First-principles data

the Fe-Co-Al compound Fe$_{5}$Co$_{6}$Al (space group I4/mmm, no. 139) was studied in r2SCAN, where its magnetic moment per atom equals 2.07 Bohr magnetons per atom.
Within r²SCAN+U, ZrVO$_{4}$ (zirconium vanadium oxide) (space group C2/m, no. 12) (remark: the magnetic order is undecided) is found to have a magnetic moment per atom of 0.00 Bohr magnetons per atom.
Within r²SCAN+rVV10, MgZn$_{4}$Te$_{5}$ (magnesium zinc telluride) (space group I-4m2, no. 119) is found to have a magnetic moment per atom of 0.00 Bohr magnetons per atom.
Within r²SCAN+rVV10, ScSb$_{3}$Te$_{6}$ (space group R-3m, no. 166) is found to have a magnetic moment per atom of 0.00 Bohr magnetons per atom.
Within r²SCAN+rVV10, LiBi$_{3}$S$_{5}$ (lithium bismuth sulfide) (space group C2/m, no. 12) is found to have a magnetic moment per atom of 0.00 Bohr magnetons per atom.
Pb2Se3 (space group P-3m1) was studied in rev-vdW-DF2, where its magnetic moment per atom equals 0.00 Bohr magnetons per atom.
Within r2SCAN, ThCu2Sn2 (space group P4/nmm) is found to have a magnetic moment per atom of 0.00 Bohr magnetons per atom.
Within r2SCAN, Y$_{6}$OsO$_{12}$ (yttrium osmium oxide) (space group R-3, no. 148) (remark: the magnetic order is undecided) is found to have a magnetic moment per atom of 0.11 Bohr magnetons per atom.
Within r²SCAN+rVV10, Zr$_{4}$Al$_{2}$S (zirconium aluminum sulfide) (space group Amm2, no. 38) is found to have a magnetic moment per atom of 0.00 Bohr magnetons per atom.
Within r²SCAN+rVV10, Pd$_{2}$Se (palladium selenide) (space group Pnma, no. 62) is found to have a magnetic moment per atom of 0.00 Bohr magnetons per atom.
Within r²SCAN+rVV10, Ag$_{3}$PTe$_{4}$ (space group Pmn2$_{1}$, no. 31) is found to have a magnetic moment per atom of 0.00 Bohr magnetons per atom.
Within r²SCAN+rVV10, CaCuInTe$_{3}$ (calcium copper indium telluride) (space group P1, no. 1) is found to have a magnetic moment per atom of 0.00 Bohr magnetons per atom.